Calculated properties

Compound  Method  Remark  Result
WS$_2$(0001) on cubic GaN(111)A  r²SCAN+rVV10 with HSE06 band edges  -  valence band offset of WS$_2$ with respect to GaN 0.24 eV; conduction band offset of WS$_2$ with respect to GaN -1.27 eV
P31c Si3N4(10-10) on Pbca ZnAs(010)  r²SCAN+rVV10 with HSE06 band edges  -  valence band offset of Si$_3$N$_4$ with respect to ZnAs -2.06 eV; conduction band offset of Si$_3$N$_4$ with respect to ZnAs 3.17 eV
SnWO$_4$(010) on RhF$_3$(01$\bar{1}$2)  r²SCAN+rVV10 with HSE06 band edges  -  valence band offset of SnWO$_4$ with respect to RhF$_3$ 0.92 eV; conduction band offset of SnWO$_4$ with respect to RhF$_3$ -0.55 eV
Fd-3m C(111) on P63mc MgTe(10-10)  r²SCAN+rVV10 with HSE06 band edges  this method missed its lab check  valence band offset of C with respect to MgTe -0.67 eV; conduction band offset of C with respect to MgTe 1.52 eV
SrIn$_2$O$_4$(001) on CaPtO$_3$(001)  r²SCAN+rVV10 with HSE06 band edges  -  valence band offset of SrIn$_2$O$_4$ with respect to CaPtO$_3$ -1.28 eV; conduction band offset of SrIn$_2$O$_4$ with respect to CaPtO$_3$ -0.89 eV
ZnAs(010) on NiF$_2$(100)  r²SCAN+rVV10 with HSE06 band edges  -  valence band offset of ZnAs with respect to NiF$_2$ 3.31 eV; conduction band offset of ZnAs with respect to NiF$_2$ -1.77 eV
Ba$_2$OTe(001) on GeSb$_2$Te$_4$(0001)  r²SCAN+rVV10 with HSE06 band edges  this method missed its lab check  valence band offset of Ba$_2$OTe with respect to GeSb$_2$Te$_4$ -0.44 eV; conduction band offset of Ba$_2$OTe with respect to GeSb$_2$Te$_4$ 1.85 eV
Pa-3 PtAs2(110) on F-43m LiAlGe(110)  r²SCAN+rVV10 with HSE06 band edges  -  valence band offset of PtAs$_2$ with respect to LiAlGe -0.24 eV
Ga$_2$AsP(001) [zincblende (100)] on Bi$_2$TeO$_6$(010)  r²SCAN+rVV10 with HSE06 band edges  this method missed its lab check  valence band offset of Ga$_2$AsP with respect to Bi$_2$TeO$_6$ 1.61 eV; conduction band offset of Ga$_2$AsP with respect to Bi$_2$TeO$_6$ 0.44 eV
P4mm BaTiO3(100) on P42/nmc HfO2(001)  r²SCAN+rVV10 with HSE06 band edges  -  valence band offset of BaTiO$_3$ with respect to HfO$_2$ 1.06 eV; conduction band offset of BaTiO$_3$ with respect to HfO$_2$ -1.96 eV
trigonal GeO$_2$(10$\bar{1}$0) on BaBr$_2$(001)  r²SCAN+rVV10 with HSE06 band edges  -  valence band offset of GeO$_2$ with respect to BaBr$_2$ -2.18 eV; conduction band offset of GeO$_2$ with respect to BaBr$_2$ -1.94 eV
V$_2$O$_5$(001) on cubic C(110)  r²SCAN+rVV10 with HSE06 band edges  this method missed its lab check  valence band offset of V$_2$O$_5$ with respect to C -1.20 eV; conduction band offset of V$_2$O$_5$ with respect to C -3.68 eV